Computed values

* BaScCu2Si2 (P-3m1, trigonal): r2SCAN basal-plane ρe-ph at 300 K 23.37 uOhm cm, phonon contribution to the c-axis resistivity at 300 K 66.15 uOhm cm, electron-phonon mass enhancement parameter λ 0.302, electron mean free path at 300 K 10.69 nm
* HfTa5N6 (P-6m2, hexagonal): PBEsol basal-plane ρe-ph at 300 K 20.94 uOhm cm, phonon contribution to the c-axis resistivity at 300 K 48.47 uOhm cm, electron-phonon mass enhancement parameter λ 0.174, electron mean free path at 300 K 13.88 nm
* NbAl (P4/nmm, tetragonal): r2SCAN basal-plane ρe-ph at 300 K 28.59 uOhm cm, phonon contribution to the c-axis resistivity at 300 K 43.65 uOhm cm, electron-phonon mass enhancement parameter λ 0.657, electron mean free path at 300 K 3.391 nm
* TaCuGeSi (P4/nmm, tetragonal), at the lattice parameters of HfCuGeSi: r2SCAN (remark: doubtful) basal-plane ρe-ph at 300 K 51.92 uOhm cm, phonon contribution to the c-axis resistivity at 300 K 136.7 uOhm cm, electron-phonon mass enhancement parameter λ 0.257, electron mean free path at 300 K 7.429 nm
* D022 NbAl3 (I4/mmm): PBEsol (remark: doubtful) basal-plane ρe-ph at 300 K 24.82 uOhm cm, phonon contribution to the c-axis resistivity at 300 K 19.28 uOhm cm, electron-phonon mass enhancement parameter λ 0.077, electron mean free path at 300 K 41.34 nm
* TiNbSnC (P63mc, hexagonal): r2SCAN basal-plane ρe-ph at 300 K 21.03 uOhm cm, phonon contribution to the c-axis resistivity at 300 K 63.11 uOhm cm, electron-phonon mass enhancement parameter λ 0.568, electron mean free path at 300 K 5.262 nm
* Ni2CuIn (I4/mmm, tetragonal): r2SCAN basal-plane ρe-ph at 300 K 6.258 uOhm cm, phonon contribution to the c-axis resistivity at 300 K 2.938 uOhm cm, electron-phonon mass enhancement parameter λ 0.134, electron mean free path at 300 K 23.19 nm
* Zr2VC3 (P-3m1, trigonal), at the lattice parameters of Ta2VC3: r2SCAN basal-plane ρe-ph at 300 K 42.97 uOhm cm, phonon contribution to the c-axis resistivity at 300 K 25.84 uOhm cm, electron-phonon mass enhancement parameter λ 0.578, electron mean free path at 300 K 4.020 nm